First-principles data

When Sn substituted at the Ir position in non-crystalline Ir45Ta55 (average over sites) is calculated with PBEsol on r2SCAN geometries (remark: not checked against measurements; a learned potential made the glass; only 2 sites gave a value; sites were chosen for an easy hop of the host's atom), the E_bind to an adjacent Ir vacancy (> 0 for attraction) is 0.06 eV and the activation barrier for a jump into an adjacent vacant Ir site is 0.44 eV.